Simulation summary

rMS-RPBEl predicts that rhombohedral BaOsF$_{6}$ [#166] (under an applied pressure of 10 GPa) has a largest single-site spin moment (m$_{max}$) of 1.603 μ_B.